Calculated properties

Mg$_2$Sc$_2$MoWO$_8$ (space group C2/m), +0.75% uniaxial strain along [010] / PET-OMat-S (machine-learned potential) (remark: not the ground state; doubtful: it relaxed to a cell whose proportions differ from the given one's by over 8%; without LO-TO splitting) / highest-frequency Γ mode without LO–TO splitting: 584 cm^-1
chalcopyrite silver aluminium telluride, at 2 GPa / r2SCAN meta-GGA (remark: without LO-TO splitting) / highest-frequency Γ mode without LO–TO splitting: 328 cm^-1
CsRbNaAlH$_6$ (space group F$\bar{4}$3m), -1% biaxial strain in the (001) plane / DFT (PBEsol) (remark: without LO-TO splitting) / highest-frequency Γ mode without LO–TO splitting: 1454 cm^-1
Sr$_2$Au (space group Pnnm), -1.2% biaxial strain in the (010) plane / HSE06 hybrid DFT (remark: without LO-TO splitting) / highest-frequency Γ mode without LO–TO splitting: 127 cm^-1
Ni$_8$N (space group Fm$\bar{3}$m) / DFT (PBEsol) (remark: without LO-TO splitting) / highest-frequency Γ mode without LO–TO splitting: 619 cm^-1
B$_4$PAsSb$_2$ (space group Pmm2), at 6 GPa / r2SCAN meta-GGA (remark: without LO-TO splitting) / highest-frequency Γ mode without LO–TO splitting: 738 cm^-1
Sc2NiAl (space group P4/mmm), on the lattice of Sc2NiIn / DFT (PBEsol) (remark: without LO-TO splitting) / highest-frequency Γ mode without LO–TO splitting: 240 cm^-1
ZnHfN$_2$ (space group I4$_1$/amd) / AM05 (remark: without LO-TO splitting) / highest-frequency Γ mode without LO–TO splitting: 573 cm^-1